DFT results

1. Ir<sub>2</sub>S<sub>3</sub> in Pbcn, #60: DFT (r2SCAN) V<sub>zz</sub> at the Ir nucleus 3.96 ×10²¹ V/m², η<sub>Q</sub>(Ir) 0.99, absolute value of eQV_zz/h at the iridium nucleus 78.1 MHz, highest NQR transition frequency for Ir 44.9 MHz
2. LaPtAl4Ge2 in R-3m: DFT (r2SCAN) V<sub>zz</sub> at the Pt nucleus -4.12 ×10²¹ V/m², η<sub>Q</sub>(Pt) 0.00
3. AuBrF<sub>6</sub> in P2<sub>1</sub>, #4: r2SCAN+rVV10 V<sub>zz</sub> at the Au nucleus -27.3 ×10²¹ V/m², η<sub>Q</sub>(Au) 0.06, absolute value of eQV_zz/h at the gold nucleus 361 MHz, highest NQR transition frequency for Au 181 MHz
4. Zn<sub>2</sub>AuY<sub>2</sub> in C2/m, #12: DFT (r2SCAN) V<sub>zz</sub> at the Au nucleus 26.0 ×10²¹ V/m², η<sub>Q</sub>(Au) 0.36, absolute value of eQV_zz/h at the gold nucleus 344 MHz, highest NQR transition frequency for Au 176 MHz
5. Y5Pd2Pt in I4/mcm: DFT (r2SCAN) V<sub>zz</sub> at the Pt nucleus -3.48 ×10²¹ V/m², η<sub>Q</sub>(Pt) 0.00
6. Os<sub>2</sub>Sr<sub>6</sub>ON<sub>6</sub> in R-3, #148: DFT (r2SCAN) V<sub>zz</sub> at the Os nucleus 33.9 ×10²¹ V/m², η<sub>Q</sub>(Os) 0.00
7. LaPt in Pnma: DFT (r2SCAN) V<sub>zz</sub> at the Pt nucleus 13.9 ×10²¹ V/m², η<sub>Q</sub>(Pt) 0.83
8. La2IrCu in P4/mmm: DFT (r2SCAN) V<sub>zz</sub> at the Ir nucleus -2.20 ×10²¹ V/m², η<sub>Q</sub>(Ir) 0.00
9. Au2TiSn in P4/mmm: DFT (r2SCAN) V<sub>zz</sub> at the Au nucleus 6.05 ×10²¹ V/m², η<sub>Q</sub>(Au) 0.65, absolute value of eQV_zz/h at the gold nucleus 80.1 MHz, highest NQR transition frequency for Au 42.8 MHz
10. Ir<sub>2</sub>HfMg in P4/mmm, #123: DFT (r2SCAN) V<sub>zz</sub> at the Hf nucleus -5.40 ×10²¹ V/m²
11. NbAuZnAl in Pmmm: DFT (r2SCAN) V<sub>zz</sub> at the Au nucleus 29.6 ×10²¹ V/m², η<sub>Q</sub>(Au) 0.13
12. ScRhIr2B in P4/mmm: DFT (r2SCAN) V<sub>zz</sub> at the Ir nucleus -15.4 ×10²¹ V/m², η<sub>Q</sub>(Ir) 0.30, absolute value of eQV_zz/h at the iridium nucleus 305 MHz, highest NQR transition frequency for Ir 155 MHz, V<sub>zz</sub> at the B nucleus 0.30 ×10²¹ V/m²
13. AlInPt<sub>2</sub> in P6<sub>3</sub>/mmc, #194: DFT (r2SCAN) V<sub>zz</sub> at the Pt nucleus -14.4 ×10²¹ V/m², η<sub>Q</sub>(Pt) 0.00
14. Ir<sub>2</sub>Y<sub>3</sub>Ge<sub>4</sub> in C2/m, #12: DFT (r2SCAN) V<sub>zz</sub> at the Ir nucleus 13.4 ×10²¹ V/m², η<sub>Q</sub>(Ir) 0.55, absolute value of eQV_zz/h at the iridium nucleus 265 MHz, highest NQR transition frequency for Ir 139 MHz
15. Hf4AuInN2 in P-6m2: DFT (r2SCAN) V<sub>zz</sub> at the Au nucleus -54.1 ×10²¹ V/m², η<sub>Q</sub>(Au) 0.00, absolute value of eQV_zz/h at the gold nucleus 716 MHz, highest NQR transition frequency for Au 358 MHz
16. PtLa<sub>3</sub>Ge<sub>3</sub> in C2/m, #12: DFT (r2SCAN) V<sub>zz</sub> at the Pt nucleus 43.0 ×10²¹ V/m², η<sub>Q</sub>(Pt) 0.19
17. PtZr<sub>3</sub> in Cmcm, #63: DFT (r2SCAN) V<sub>zz</sub> at the Pt nucleus 37.2 ×10²¹ V/m², η<sub>Q</sub>(Pt) 0.01
18. PtPdCoV in I-4m2, #119: DFT (r2SCAN) V<sub>zz</sub> at the Pt nucleus 0.62 ×10²¹ V/m², η<sub>Q</sub>(Pt) 0.00
19. AuCo<sub>2</sub>Nb<sub>2</sub> in P4/mbm, #127: DFT (r2SCAN) V<sub>zz</sub> at the Au nucleus 21.5 ×10²¹ V/m², η<sub>Q</sub>(Au) 0.00, absolute value of eQV_zz/h at the gold nucleus 284 MHz, highest NQR transition frequency for Au 142 MHz
20. KAuC2 in P4/mmm: DFT (r2SCAN) V<sub>zz</sub> at the Au nucleus -99.9 ×10²¹ V/m², η<sub>Q</sub>(Au) 0.00
21. Au<sub>2</sub>Ca<sub>5</sub>N<sub>4</sub> in P4/ncc, #130: DFT (r2SCAN) V<sub>zz</sub> at the Au nucleus -68.7 ×10²¹ V/m², η<sub>Q</sub>(Au) 0.05, absolute value of eQV_zz/h at the gold nucleus 908 MHz, highest NQR transition frequency for Au 454 MHz
22. NiPd8Cu2 in C2/m: DFT (r2SCAN) V<sub>zz</sub> at the Ni nucleus -2.41 ×10²¹ V/m², η<sub>Q</sub>(Ni) 0.98, absolute value of eQV_zz/h at the nickel nucleus 9.45 MHz, highest NQR transition frequency for Ni 5.42 MHz, V<sub>zz</sub> at the Cu nucleus 0.66 ×10²¹ V/m², η<sub>Q</sub>(Cu) 0.61
23. Zn<sub>3</sub>Ir<sub>2</sub>Ca<sub>2</sub> in C2/m, #12: DFT (r2SCAN) V<sub>zz</sub> at the Ir nucleus 23.3 ×10²¹ V/m², η<sub>Q</sub>(Ir) 0.51
24. PtBa<sub>3</sub> in Cmcm, #63: r2SCAN+rVV10 V<sub>zz</sub> at the Pt nucleus -24.1 ×10²¹ V/m², η<sub>Q</sub>(Pt) 0.41